Simulation summary

rhombohedral NaCu<sub>4</sub>Sb<sub>2</sub> in R-3m, no. 166 by DFT-PBEsol => D(E) averaged from about 0.2 eV below to about 0.2 eV above E<sub>F</sub> 0.257 states/eV per atom
PdCu5Sn2 in Pm, +0.5% uniaxial strain along [100] by AM05 => D(E) averaged from about 0.2 eV below to about 0.2 eV above E<sub>F</sub> 0.306 states/eV per atom
rhombohedral BiRuAl<sub>2</sub>O<sub>6</sub> in R3, no. 146, under 5 GPa pressure by vdW-DF-cx => D(E) averaged from about 0.2 eV below to about 0.2 eV above E<sub>F</sub> 0.452 states/eV per atom, spin polarization near the Fermi level -87.16 %, highest spin moment of any atom 0.694 μB
cubic tellurium (Te) in Pm-3m, no. 221, (001) plane strained biaxially by +2% by rSCAN => D(E) averaged from about 0.2 eV below to about 0.2 eV above E<sub>F</sub> 0.572 states/eV per atom, Fermi velocity averaged over the Fermi surface 15.22 10⁵ m/s, half-trace of the in-plane stress tensor (compression negative) 1.943 GPa
tetragonal IrPtAl<sub>2</sub> in P4/mmm, no. 123, (001) plane strained biaxially by +2% by DFT-PBE => D(E) averaged from about 0.2 eV below to about 0.2 eV above E<sub>F</sub> 0.275 states/eV per atom, Fermi velocity averaged over the Fermi surface 7.472 10⁵ m/s, strain-induced change in total energy 6.716 meV atom⁻¹, half-trace of the in-plane stress tensor (compression negative) 3.464 GPa
tetragonal gallium bismide (GaBi) in P4/mmm, no. 123 by LDA (VWN) => D(E) averaged from about 0.2 eV below to about 0.2 eV above E<sub>F</sub> 0.487 states/eV per atom, Fermi velocity averaged over the Fermi surface 9.846 10⁵ m/s
tetragonal ordered Sr<sub>0.5</sub>Ca<sub>0.5</sub>ReBi<sub>2</sub> in P4mm, no. 99, constrained to the SrCaMn<sub>2</sub>Bi<sub>4</sub> lattice by rSCAN (remark: doubtful) => D(E) averaged from about 0.2 eV below to about 0.2 eV above E<sub>F</sub> 0.756 states/eV per atom
orthorhombic GeSi<sub>4</sub>C in Imm2, no. 44 by DFT-PBEsol => D(E) averaged from about 0.2 eV below to about 0.2 eV above E<sub>F</sub> 0.077 states/eV per atom
1T''-niobium(IV) telluride, (001) plane strained biaxially by -0.8% by PBE+D3(BJ) => D(E) averaged from about 0.2 eV below to about 0.2 eV above E<sub>F</sub> 0.395 states/eV per atom, strain-induced change in total energy 1.815 meV atom⁻¹, half-trace of the in-plane stress tensor (compression negative) -1.175 GPa
tetragonal Y<sub>2</sub>Pd<sub>2</sub>Pb in P4/mbm, no. 127, +1% uniaxial deformation along [001], cell otherwise fixed by DFT-PBEsol (remark: doubtful) => D(E) averaged from about 0.2 eV below to about 0.2 eV above E<sub>F</sub> 0.561 states/eV per atom, strain-induced change in total energy 0.786 meV atom⁻¹
trigonal ordered Hf<sub>1.5</sub>Ti<sub>1.5</sub>C<sub>2</sub> in P3m1, no. 156 by DFT (LDA) (remark: doubtful) => D(E) averaged from about 0.2 eV below to about 0.2 eV above E<sub>F</sub> 0.264 states/eV per atom
monoclinic TaMo<sub>3</sub>N<sub>4</sub> in P2/m, no. 10 by DFT (LDA) => D(E) averaged from about 0.2 eV below to about 0.2 eV above E<sub>F</sub> 0.484 states/eV per atom
tetragonal VMnZn<sub>6</sub> in P4/mmm, no. 123 by DFT (LDA) => D(E) averaged from about 0.2 eV below to about 0.2 eV above E<sub>F</sub> 0.414 states/eV per atom, spin polarization near the Fermi level 3.68 %, highest spin moment of any atom 2.056 μB
trigonal TaWSe<sub>2</sub>Te<sub>2</sub> in P3m1, no. 156 by DFT (LDA) => D(E) averaged from about 0.2 eV below to about 0.2 eV above E<sub>F</sub> 0.544 states/eV per atom
tetragonal Sr<sub>2</sub>RuNbO<sub>6</sub> in I4/m, no. 87, (001) plane strained biaxially by +1.5% by DFT-r2SCAN => D(E) averaged from about 0.2 eV below to about 0.2 eV above E<sub>F</sub> 0.290 states/eV per atom, spin polarization near the Fermi level -99.84 %, highest spin moment of any atom 0.620 μB
trigonal Cu<sub>2</sub>ZnSnO<sub>4</sub> in P-3m1, no. 164, (0001) plane strained biaxially by -0.8% by DFT-PBEsol (remark: doubtful) => D(E) averaged from about 0.2 eV below to about 0.2 eV above E<sub>F</sub> 0.450 states/eV per atom
orthorhombic ferrous sulfide (FeS) in Pnma, no. 62 by PW91 => D(E) averaged from about 0.2 eV below to about 0.2 eV above E<sub>F</sub> 0.696 states/eV per atom
trigonal Hf<sub>2</sub>Ta in P-3m1, no. 164, under 1 GPa pressure by DFT-r2SCAN => D(E) averaged from about 0.2 eV below to about 0.2 eV above E<sub>F</sub> 1.197 states/eV per atom
tetragonal Ir<sub>2</sub>Pd in I4/mmm, no. 139, uniaxial [001] strain of -1% by DFT-PBEsol => D(E) averaged from about 0.2 eV below to about 0.2 eV above E<sub>F</sub> 1.303 states/eV per atom
tetragonal SmPd2Zn2 in I4/mmm by DFT-PBEsol => D(E) averaged from about 0.2 eV below to about 0.2 eV above E<sub>F</sub> 2.208 states/eV per atom, spin polarization near the Fermi level 86.44 %, highest spin moment of any atom 5.640 μB
tetragonal TiNbRu<sub>2</sub> in P4/mmm, no. 123 by DFT-r2SCAN => D(E) averaged from about 0.2 eV below to about 0.2 eV above E<sub>F</sub> 0.698 states/eV per atom, Fermi velocity averaged over the Fermi surface 3.676 10⁵ m/s
tetragonal Ga<sub>2</sub>NP in P4/mmm, no. 123 by DFT (LDA) => D(E) averaged from about 0.2 eV below to about 0.2 eV above E<sub>F</sub> 0.397 states/eV per atom, Fermi velocity averaged over the Fermi surface 5.759 10⁵ m/s
orthorhombic TaTi<sub>2</sub>Al<sub>6</sub> in C222, no. 21 by SCAN => D(E) averaged from about 0.2 eV below to about 0.2 eV above E<sub>F</sub> 1.037 states/eV per atom
trigonal HfMoSeTe<sub>3</sub> in P3m1, no. 156, (0001) plane strained biaxially by -1% by DFT-PBE => D(E) averaged from about 0.2 eV below to about 0.2 eV above E<sub>F</sub> 0.341 states/eV per atom